Simulation summary

DFT-r2SCAN predicts that the (010) face of indium titanium fluoride (In2TiF6) (space group C2/m, monoclinic) (slab thickness = 15.0 Å) has an ionization potential (IP) of 6.4 eV.
DFT-r2SCAN predicts that a neutral vanadium-site vacancy (v_V) in niobium vanadium carbide (NbV2C2) (space group R-3m, rhombohedral) (calculated in a cell of 35 atoms) has an average outward movement of the atoms coordinating the defect site of 0.031 Å and a maximum host-atom displacement of 0.082 Å.
PET-MAD-S 1.6 (machine-learned potential) predicts that intermetallic TaNbRu6 (space group P4/mmm, tetragonal) has a volume of 15 Å³/atom.
DFT-r2SCAN predicts that the (10-10) surface of ScHf2Rh4Zn (space group R-3m) (5.2 Å film) has a mean nearest-neighbor separation of 2.566 Å, a z_max − z_min of the slab's atomic positions of 3.898 Å and a minimum nearest-neighbour distance of 2.469 Å.
DFT-HSE06 predicts that the (110) face of magnesium platinum arsenide (MgPtAs) (space group F-43m, cubic) (slab thickness = 8.6 Å) has a theoretical bandgap energy of 0.0 eV.
DFT-HSE06 gives a neutral Al-on-Ga antisite in Zr6GaAl (space group P-6m2) (48-atom cell, from the pure elements) (remark: doubtful: it includes the strain energy of another functional's geometry) a defect formation energy of 0.1 eV.
PET-OMAD-S (machine-learned potential) gives a Zr dopant on a Sc site (Zr_Sc) (next to 3 La and 9 Sc) in intermetallic La2Sc3 (space group R-3m, rhombohedral) (1 in every 21 substituted) a substitution energy E_sub of -0.2 eV.
WC predicts that the (110) face of intermetallic NbMoPt4 (space group Pmmm, orthorhombic) (slab thickness = 6.8 Å) has a theoretical bandgap energy of 0.0 eV.
DFT-r2SCAN predicts that a neutral Al-on-Sc antisite in CaScPt2Al (space group I-4m2) (25-atom cell) has a density of electronic states g(E) within roughly 0.4 eV on either side of the Fermi level of 0.499 states/eV per atom.
r²SCAN+rVV10 gives the neutral In self-interstitial (In_i) in barium indium chromium fluoride (BaInCrF6) (space group P3m1, trigonal) (calculated in a cell of 54 atoms) a theoretical largest spacing between adjacent energy levels near the Fermi level of 1.437 eV and a theoretical energy gap between occupied and unoccupied states of 1.437 eV.
DFT-PBEsol predicts that Zr2CoNiPd2Ge3 (space group Amm2, orthorhombic) has a volume of 15 Å³/atom.
DFT-r2SCAN predicts that CsLiTeCl6 (space group P312, trigonal) has a theoretical bandgap energy of 3.4 eV.
DFT (LDA) predicts that a neutral Rh-site vacancy (V_Rh) in chromium rhodium nitride (Cr2RhN) (space group P-6m2, hexagonal) (calculated in a cell of 36 atoms) has a density of electronic states g(E) within roughly 0.4 eV on either side of the Fermi level of 0.992 states/eV per atom.
DFT-HSE06 gives a neutral Se vacancy (site 3 of 3) in Cd5HgS3Se3 (space group Cm) (36-atom cell, from the pure elements) a defect formation energy of 3.1 eV.
SevenNet-l3i5 (machine-learned potential) predicts that NaCu3ZrSe2S2 (space group Cmm2) has a volume of 22 Å³/atom.
DFT-HSE06 gives the (100) face of niobium cobalt phosphide (NbCoP) (space group Pnma, orthorhombic) (slab thickness = 9.1 Å) a density of electronic states g(E) within roughly 0.2 eV on either side of the Fermi level of 0.371 states/eV per atom.